First-principles data

1. Ba3CaHf2Se8 [P-3m1]: DFT-HSE06 ρ 5.088 g/cc, mean nearest-neighbour (NN) spacing 2.648 Å, a 7.607 Å, unit-cell parameter c 9.383 Å, average first-shell bond length around the Se site 2.464 Å
2. RbKHfCl6 [I-4]: PET-OMAD-S+D3(BJ) (machine-learned potential) lowest optical phonon frequency at Γ (imaginary shown as negative) 30.21 cm-1
3. CoIrSi [P63/mmc]: SevenNet-l3i5 (machine-learned potential) elastic modulus C44 85.27 GPa, ν_VRH 0.384, longitudinal acoustic velocity (polycrystalline average) 5.470 km/s, v_t (polycrystal) 2.371 km/s, Debye temperature from elastic wave velocities 344.7 K
4. Rb2ScSbSe4 [P2/m]: DFT-HSE06 (remark: doubtful) hole effective mass (harmonic mean over directions) 0.581 m_e
5. Rb2SrCdSb2 [P-4m2]: HSEsol computed band-gap energy 1.05 eV
6. RbIrS2 [P63/mmc]: DFT-HSE06 (remark: without LO-TO splitting) highest-frequency Γ mode without LO–TO splitting 351 cm-1
7. MgTi2Ga [I-4m2]: MACE-MPA-0 (machine-learned potential) (remark: without LO-TO splitting) highest-frequency Γ mode without LO–TO splitting 311 cm-1
8. Gd2CrO6 [I-42m], on the lattice of Gd2MoO6: DFT-HSE06 net magnetic moment μ 1.56 μB per atom
9. MnCdAl2 [I4/mmm], on the lattice of MnGaAl2: DFT-r2SCAN net magnetic moment μ 0.46 μB per atom
10. C14H16N2O6 [P-1]: rVV10 computed band-gap energy 1.68 eV
11. RbAgRuCl6 [P312], on the lattice of KAgRuCl6: DFT-PBEsol net magnetic moment μ 0.22 μB per atom
12. Ag3In4 [C2/m]: DFT-r2SCAN computed band-gap energy 0.00 eV
13. Ga3AlPSb3 [R3m], +1% biaxial strain in the (0001) plane: DFT-r2SCAN a 4.278 Å, unit-cell parameter c 41.21 Å, ρ 4.822 g/cc, mean nearest-neighbour (NN) spacing 2.557 Å, shortest bond length from Al to its first coordination sphere 2.364 Å, longest Al–X distance (X = first-shell neighbor) 2.643 Å
14. Ge2Bi2Te5 [Cm], +1.6% biaxial strain in the (100) plane: evGW0@PBEsol computed band-gap energy 0.44 eV
15. ScHfZr2N4 [P2/m]: DFT-HSE06 electronic density of states near the Fermi level (within about 0.2 eV) 0.235 states/eV per atom
16. Sc2PdCu [Fm-3m]: DFT-PBEsol electronic density of states near the Fermi level (within about 0.2 eV) 0.731 states/eV per atom, average band velocity magnitude at E_F 4.900 10⁵ m/s, ν_VRH 0.335, longitudinal acoustic velocity (polycrystalline average) 5.124 km/s, v_t (polycrystal) 2.553 km/s, Debye temperature from elastic wave velocities 331.4 K
17. InSbTe2 [Imma]: DFT-r2SCAN (remark: doubtful: the average over energy may be far from the value at the Fermi level itself, and can even change the other way) electronic density of states near the Fermi level (within about 0.4 eV) 0.358 states/eV per atom
18. Hf2N2O [I4/mmm]: DFT-HSE06 computed band-gap energy 3.03 eV
19. BiFeO3 [P4mm], +3% uniaxial strain along [100], other dimensions held: DFT-HSE06 net magnetic moment μ 0.00 μB per atom [expt.: BiFeO3 (perovskite): saturation moment per atom 0.01 μB (in a saturating field, 5 K, weak ferromagnetism of canted antiferromagnet, epitaxial film, SQUID magnetometry)]
20. Kr [Fm-3m]: mBEEF (remark: doubtful) hole effective mass (harmonic mean over directions) 2.902 m_e
21. PbZnSSe [R3m], on the lattice of HgZnSSe: vdW-DF2 computed band-gap energy 0.71 eV
22. IrGe4 [P3121], +1% uniaxial strain along [11-20]: vdW-DF-cx computed band-gap energy 0.00 eV
23. WTeO6 [P3]: DFT-r2SCAN CBM effective mass 0.74 m_e
24. Zr2N2O [I4/mmm], +1% biaxial strain in the (100) plane: DFT (LDA) computed minimum direct band gap 1.824 eV
25. ZrNb2C2 [Immm]: SCAN+rVV10 (remark: doubtful: it includes the strain energy of another functional's geometry) ΔH_f -0.77 eV atom⁻¹
26. Ta3TiMn8Ga4 [Pm-3m]: PET-OMat-S (machine-learned potential) atomic volume 13.3 Å^3/atom
27. C6H2F4 [P21/c], at 8 GPa: PET-OMat-S+D3(BJ) (machine-learned potential) lowest optical phonon frequency at Γ (imaginary shown as negative) 76.20 cm-1
28. CmSi2 [I41/amd]: PBEsol+SOC electronic density of states near the Fermi level (within about 0.2 eV) 0.682 states/eV per atom, maximum site-projected spin moment 6.057 μB, maximum magnitude of the site-projected orbital moment 0.244 μB
29. LaCu2BiO2Se2 [Cmm2]: PBEsol+D3(BJ) median energy of optical transitions 3.909 eV
30. AgZn2GaO4 [I-42m]: DFT-HSE06 ΔH_f -1.38 eV atom⁻¹
31. Pb3CdSe4 [Amm2]: DFT-r2SCAN (remark: doubtful) k (589 nm) 1.483
32. CdZn4Te5 [R-3m]: DFT-r2SCAN (remark: doubtful) electronic density of states near the Fermi level (within about 0.2 eV) 0.407 states/eV per atom